According to r2SCAN, Ni₄Ca₇Sr (P1) has a mean distance from Sr to its 3 nearest neighbours of 3.045 Å.